First-principles data

When Co8Ge5Si3 (R3) ([0001], [1-100] shear strain component = +6.75%) is calculated with SCAN, the DOS within ~0.4 eV of EF is 0.438 states/eV per atom.
When TiSn3S4Se4 (C2/m) (biaxially strained by +3% in the (010) plane) is calculated with r²SCAN, the DOS within ~0.4 eV of EF is 0.181 states/eV per atom, the strain energy is 11.23 meV/atom and the mean in-plane normal stress in the tension-positive convention is 2.398 GPa.
When Ta5As6 (P63/mcm) is calculated with LDA, the DOS within ~0.4 eV of EF is 0.503 states/eV per atom.
When HfZrTiN3 (P-6m2) (biaxially strained by +1% in the (0001) plane) is calculated with LDA, the DOS within ~0.4 eV of EF is 0.294 states/eV per atom.
When Ti3TaSi8 (C222) is calculated with GGA-PBEsol, the DOS within ~0.4 eV of EF is 0.281 states/eV per atom.
We ran GGA-PBEsol on CrTiNbN3 (P-3m1) (P-3m1 ordering, 0% unlike pairs) and found that its DOS within ~0.4 eV of EF is 0.465 states/eV per atom, its electron spin polarization in an energy window around EF is 1.81 %, its largest single-site spin moment (m_max) is 2.138 Bohr magnetons and its energy relative to the P3m1 ordering is 12.40 meV/atom.
We ran PBE+D3(BJ) on TaPt3Se8 (P2/m) (remark: doubtful: the average over energy may be far from the value at the Fermi level itself, and can even change the other way) and found that its DOS within ~0.4 eV of EF is 0.361 states/eV per atom.
We ran WC on HfNb2N3 (P4/mmm) (under 6 GPa pressure) and found that its DOS within ~0.4 eV of EF is 0.438 states/eV per atom.